First-principles data

- Ge_i in a-Si:H ([H] = 10 at.%), defect charge 0, ensemble average over cells: HSE06 on r2SCAN geometries (remark: not checked against measurements; a learned potential made the glass; a saddle is unconfirmed; an electronic state is unsure; may be too low, as a lower state was found) E$_m$ for migration 10 Å away from the lowest-energy site 2.55 eV
- additional Sb atom in phosphosilicate glass (PSG) containing one P atom for every eight Si atoms, defect charge -1, E$_F$ at mid-gap, mean over cells (lowest-energy site in each): r2SCAN+rVV10 on r2SCAN geometries (remark: not checked against measurements; the glass is a bond-switching model) dissolution energy relative to bulk Sb 3.59 eV, solution energy relative to a free Sb atom 0.80 eV
- HiPr-amd adsorbed on Ni/Si-terminated NiSi(010) (axes b < a < c), HiPr-amd: N,N'-diisopropylacetamidine: rev-vdW-DF2 shortest interfacial C–Si bond, adsorbate C to surface Si 1.97 Å, shortest interfacial N–Si bond, adsorbate N to surface Si 1.76 Å, shortest interfacial N–Ni bond, adsorbate N to surface Ni 2.07 Å, longest C-C bond length in the adsorbate 1.53 Å, largest C-N bond length inside the adsorbate 1.56 Å
- Cu(iPr-amd) adsorbed on Al-terminated θ-CuAl2(001) precovered with 5.5 C2H5 per nm², 1.83 nm² cell, iPr-amd: N,N'-diisopropylacetamidinate: optB88-vdW//rev-vdW-DF2 (remark: the same calculation in rev-vdW-DF2 missed its lab check on clean surfaces; the surface itself rearranges; the layer rearranges into a higher form than its reference, and a lower one may exist; an adsorbed state may be short-lived) E$_{ads}$ (negative if bound) -2.47 eV, coverage-induced change in adsorption energy from the clean surface (positive if weaker) 1.96 eV
- amorphous In-Ga-Zn-O (In:Ga:Zn = 1:4:1), 12 In atoms, undefected host, quenched structure no. 4: DFT (r2SCAN) (remark: not checked against measurements; a learned potential made the glass) site-averaged In 1s binding energy shift ΔE$_B$ neglecting final-state effects for the 3 atoms with a first coordination shell of 5 O, relative to the overall In average -0.02 eV, site-averaged In 1s binding energy shift ΔE$_B$ neglecting final-state effects for the 9 atoms with a first coordination shell of 6 O, relative to the overall In average 0.01 eV
- wurtzite AlN in P63mc, Ge on Al's site next to O on N's site, charge +1, spin 1/2, about Cs symmetry, nucleus: Al with 1 O at 1.84 Å and 3 N at 1.86 to 1.89 Å, 3.3 Å from the atom with the most spin: r2SCAN on HSE06 geometries (remark: this charge is never the stable one) ²⁷Al quadrupolar coupling constant 10.1 MHz, Voronoi spin population of the atom 0.001 electrons
- quartz (silica) in P3$_2$21, #154, nearest-neighbor Sn$_{\mathrm{Si}}$–Sn$_{\mathrm{Si}}$ pair, charge -1, spin 1/2, about C1 symmetry, nucleus: O with 1 Si at 1.59 Å and 1 Sn at 1.95 Å, 3.04 Å from the atom with the most spin: r2SCAN on HSE06 geometries (remark: a lower, rearranged state exists) ¹⁷O nuclear quadrupole coupling e²Qq/h -4.69 MHz, Voronoi spin population of the atom 0.013 electrons
- amorphous InGaZnO$_4$ capped with amorphous SiO$_2$, In atom (bonded to 5 O at 2.09 to 2.17 Å and 1 F at 2.21 Å; bonded to the added F; 4.4 Å into the amorphous InGaZnO4 from the interface) at an O vacancy with added H and F (charge +2; 2.9 Å into the amorphous InGaZnO4 from the interface) in a stack: r2SCAN ΔSCF on HSE06 geometries (remark: atoms' shifts narrowly missed their lab check; one small model of the interface; includes a wider rearrangement of the stack) ΔBE (In 3d, same atom, with defect minus without) 0.55 eV
- Si2N2O in Cmc21, B on Si's site next to a vacancy of N, in its lowest form at each charge: hybrid DFT (HSE06) (remark: the pair may not be bound; not checked against measurements) ΔE$_f$ (q = -2, E$_F$ = E$_{VBM}$) at a hydrostatic volume change ΔV/V$_0$ = -1.5% 54 meV, ΔE$_f$ (q = -2, E$_F$ = E$_{VBM}$) at a hydrostatic volume change ΔV/V$_0$ = +1.5% -48 meV, formation energy at +2% (001) biaxial strain relative to the unstrained crystal, charge state -2, Fermi level at the valence band maximum -107 meV, formation energy relative to the unstrained crystal at -1% strain under [100] uniaxial stress, charge -2, Fermi energy at the valence band edge 46 meV, formation energy relative to the unstrained crystal at +1% strain under [100] uniaxial stress, charge -2, Fermi energy at the valence band edge -66 meV
- adsorbed XeF$_2$ on bare Al(111), coverage 0.91 per nm², reacted: split into Xe (unbound) and 2 × F (on Al), 2 Xe-F bonds opened: vdW-DF2 closest bonding distance of adsorbate F to surface Al 1.70 Å
- Ru(CO)$_2$ on CO-precovered Ru(0001) (7.9 CO/nm²), 1.02 nm² surface supercell: RPBE//rev-vdW-DF2 (remark: the same calculation in rev-vdW-DF2 missed its lab check on clean surfaces; an adsorbed state may be short-lived; a ligand is bound by another atom than usual) coverage-induced change in adsorption energy from the clean surface (positive if weaker) 1.28 eV
- interstitially incorporated In in amorphous Ta$_3$N$_5$, defect charge +1, E$_F$ at mid-gap, mean over cells (lowest-energy site in each): DFT (r2SCAN) (remark: not checked against measurements; a learned potential made the glass; charge or spin leaves the guest in some cells) dissolution energy relative to bulk In -0.42 eV, solution energy relative to a free In atom -2.81 eV
- beta-gallium(III) oxide in C2/m, #12, nearest-neighbor Li$_{\mathrm{Ga}}$–H$_{\mathrm{i}}$ pair, charge 0, spin 1/2, on the Ga site with 4 O at a mean 1.84 Å, about C1 symmetry, nucleus: Ga with 4 O at 1.83 to 1.86 Å, 3.28 Å from the atom with the most spin: hybrid DFT (HSE06) Voronoi spin population of the atom -0.002 electrons, s-projected spin magnetization within the atom's PAW sphere -0.001 electrons, atomic p spin population ρ$_p$ (PAW sphere) -0.002 electrons, atomic d spin population ρ$_d$ (PAW sphere) 0.001 electrons
- β-silicon carbide, point defect Ag$_{\mathrm{Si}}$, 3C polytype, charge -2, spin 1/2, about C3v symmetry, nucleus: Si with 4 C at 1.84 to 1.91 Å, 1.84 Å from the atom with the most spin, mean of 3 alike: hybrid DFT (HSE06) (remark: the isotropic part lacks core polarization) Fermi-contact hyperfine coupling a for silicon-29 22.7 MHz, anisotropic part b of the silicon-29 hyperfine interaction (where A∥ = a + 2b) 0.24 MHz
- reaction CoCp(CO)2* → Co(CO)2* + (Cp)* on Si-terminated CoSi2(111) precovered with 8.1 H per nm², 1.49 nm² surface supercell: harmonic transition-state theory on rev-vdW-DF2 (remark: this method missed its lab check on clean surfaces' barriers; the layer has a lower arrangement that the search missed; DFT didn't follow the whole path; may be too fast, as any rise to the separated fragments isn't counted) log10 of the forward rate coefficient in s⁻¹ at 200 °C 6.0, log10 of the forward rate coefficient in s⁻¹ at 300 °C 7.2, log10 of the forward rate coefficient in s⁻¹ at 400 °C 8.0, base-10 logarithm of the reaction probability per incident gas molecule at 300 °C, if not blocked by the layer -0.1
- wurtzite-phase Al$_{0.67}$Sc$_{0.33}$N (0001) layer between two grounded Ru (0001) contacts, 8 cation planes thick, ordered alloy with zigzag chains of the rarer cation, hcp Ru strained to fit the film, abrupt single-domain model, with 1/3 N removed for each outermost cation at its top interface, polarized away from the top interface: PBEsol with a finer k-mesh on r2SCAN+rVV10 geometries (remark: not checked against measurements; includes any change in the interface's reconstruction) energy change from the stoichiometric interface (relative to N2 at 0 K, uncorrected) 1.76 eV per N removed
- S diffusion along the symmetrical [1$\bar{1}$0] tilt boundary (Σ = 3, (112) boundary plane) in body-centred cubic Mo: RPBE (remark: the same calculation in r2SCAN missed its lab check) activation enthalpy of diffusion in the [1$\bar{1}$0] direction, including any defect formation enthalpy 2.15 eV, activation enthalpy of diffusion in the [11$\bar{1}$] direction, including any defect formation enthalpy 2.23 eV, activation energy in the easiest direction minus the bulk value -0.59 eV, ΔQ + E$_{seg}$ for the direction of lowest activation energy, with ΔQ = Q$_{gb}$ − Q$_{bulk}$ -1.14 eV
- outward diffusive transport of O at the mixed Al–Ru termination of RuAl(110), oxygen overlayer of 5.3 atoms/nm² (4 per cell), most loosely bound atom migrating from its most stable interstitial site in the top 2.15 Å to its most stable adsorption site, others left adsorbed: rev-vdW-DF2 + harmonic transition-state theory (remark: not checked against measurements) log₁₀(k/s⁻¹) at 200 °C 12.3, log₁₀(k/s⁻¹) at 300 °C 12.4, log₁₀(k/s⁻¹) at 400 °C 12.5
- the aqueous cleavage of the Si-O bond of Si(C6H5)(OH)2-OSiH3 (a cluster model of a low-k film or a silane's monolayer) by HF with H3O⁺, 3 further explicit waters, etchant at 1 mol/L, its parts already together, associative path: ωB97M-V/C-PCM//B3LYP-D4 (remark: this method missed its lab check; the change with temperature is unreliable) log₁₀(k$_{TST}$/s⁻¹) per bond (80 °C, [preassociated etchant] = 1 M) 1.9
- otherwise bare AlSb(110), reaction CH3* + H* → CH4(g) (recombinative desorption) at two bonded surface atoms (Al-CH3 and Sb-H), surface cell area 1.61 nm²: r2SCAN+rVV10 (remark: this method missed its lab check on barriers) E$_{act}$ 1.21 eV, E$_a$,rev (from adsorbed products) 1.48 eV
- the gas-phase dissociative ionization e⁻ + Mn(OH)(Me-amd) → Mn(OH)⁺ + Me-amd + 2 e⁻, Me-amd: N,N'-dimethylacetamidinato: B2GP-PLYP-D3(BJ)//ωB97X-D3(BJ) (remark: not checked against measurements) E$_{th}$ (thermochemical, 0 K) 11.43 eV
- reaction HI* → H* + I* on Ni-terminated δ-Ni2Si(100) (axes b < a < c) precovered with 6.7 I per nm², 1.05 nm² surface supercell: rev-vdW-DF2 (remark: this method missed its lab check on clean surfaces' barriers; the barrier may be too high, as the path starts above the reactants' lowest state; the saddle is mainly another motion than the bond's breaking) forward barrier E$_a$,fwd, referenced to the adsorbed reactant 0.27 eV, reverse barrier height, E$_b$,rev, from products at infinite separation on the surface 0.95 eV
- ZrSi2 in Cmcm, B trapped at a vacancy of Zr, B next to 3 Si and 1 Zr, host Si displaced off the lattice sites, including the vacancy's formation, B taken from α-rhombohedral B, removed Zr referred to the pure element: r2SCAN+rVV10 on rescaled r2SCAN geometries (remark: not checked against measurements) dissolution energy neglecting zero-point vibrations 4.66 eV
- otherwise H-covered Ge(001)-2×1, reaction SiHCl3(g) → SiHCl2* + Cl* (dissociative adsorption; SiHCl2 goes to the Ge atom and Cl to the B atom) at the two atoms of one dimer (bare Ge and bare B), 2.56 nm² cell: r2SCAN+rVV10 d(Si–Ge) at the TS (bond formed) 2.79 Å, d(Cl–B) at the TS (bond formed) 1.97 Å, transition-state interatomic distance of the Si–Cl bond broken in the reaction 2.28 Å, minimum possible magnitude of the imaginary frequency at the saddle point 28 cm⁻¹
- oxygen vacancy close to the interface between amorphous Al$_2$O$_3$ and ($\bar{2}$01) β-Ga$_2$O$_3$, 1.0 Å into the amorphous Al2O3 from interface 2, total charge 0, reaction: the O vacancy + H2 → 2 H on its cations: HISS (remark: one path at one site in one model; not checked against measurements) energy change from the isolated neutral site and gaseous H$_2$ to the initial state 0.46 eV, TS energy referenced to the separated reactants, neutral site and gas-phase H$_2$ 1.65 eV, final-state energy, E$_{FS}$, with the bare neutral site and H$_2$ in the gas phase as the energy zero -1.57 eV
- cubic gallium phosphide, point defect O$_{\mathrm{i}}$, charge-neutral: PBEsol (partly with r2SCAN force constants) + T-matrix (remark: not checked against measurements; rough, as an atom is too loosely held to be harmonic) frequency of the lowest phonon-scattering resonance, sharp or broad, determined from scattering phase shifts 0.63 THz
- β-silicon nitride in P6$_3$/m, #176, nearest-neighbor Hf$_{\mathrm{Si}}$–P$_{\mathrm{Si}}$ pair, charge +1, atom: P with 4 N at 1.60 to 1.66 Å, part of the defect: HSE06 ΔSCF on r2SCAN geometries (remark: such values missed their lab check, which had only other elements) P 2p BE shift referenced to the phosphorus-on-silicon defect with charge +1 -0.24 eV
- the reaction 2 NiCp(NO)(g) + 3/2 [AlCl3]2(g) + 15/2 H2(g) → Ni2Al3(s) + 2 CpH(g) + N2(g) + 9 HCl(g) + 2 H2O(g): CCSD(T) with measured sublimation enthalpies and rev-vdW-DF2's formation energy of the solid heat of reaction at 298 K (ΔH) 3.00 eV
- rock-salt magnesium oxide, nearest-neighbor Al$_{\mathrm{Mg}}$–Li$_{\mathrm{Mg}}$ pair, charge 0, atom: Li with 6 O at 2.13 to 2.18 Å, part of the defect: PBEsol ΔSCF on r2SCAN geometries (remark: such values missed their lab check, which had only other elements) Li 1s BE shift referenced to the lithium-on-magnesium defect with charge -1 0.38 eV
- an Al vacancy near the interface of pseudomorphic Al0.25Ga0.75N on GaN(0001), 1.0 Å into the Al0.25Ga0.75N from interface 2, the N face, (000-1), of GaN against Al0.25Ga0.75N, at a site bonded to 4 N, Fermi level at the VBM of GaN, against fcc Al: hybrid DFT (HSE06) (remark: one site in one model; a hybrid's energy for a metal is a doubtful reference; not checked against measurements) E$_f$ (q = 0) 9.72 eV, E$_f$ (q = -1) 11.10 eV, E$_f$ (q = -2) 12.86 eV, E$_f$ (q = -3) 15.03 eV
- amorphous Ga-Zn mixed oxide with a molar Ga-to-Zn ratio of 2:1, Ga atom (with a share of the trapped electrons; neighbours O at 1.89, 1.91 and 1.97 Å; nearest metal Ga at 2.53 Å; 3.12 Å from the defect) at an O vacancy holding one H (charge -1; as H on metal; the missing O was bonded to 2 Ga and 1 Zn; nearest metals Ga at 1.8 Å, Ga at 1.9 Å, Ga at 3.1 Å, Ga at 3.1 Å and Zn at 3.3 Å): HSE06 on r2SCAN geometries (remark: such values missed their lab check; a learned potential made the glass; metals trap two of the electrons) ⁷¹Ga NMR quadrupolar coupling parameter C_Q -21.1 MHz, η (EFG) 0.33
- C-type yttria, nearest-neighbor Si$_{\mathrm{Y}}$–V$_{\mathrm{O}}$ pair, defect charge +2, C1 point symmetry: PBEsol at r2SCAN's lattice average Si–O bond length over 4 bonds to the defect Si 1.698 Å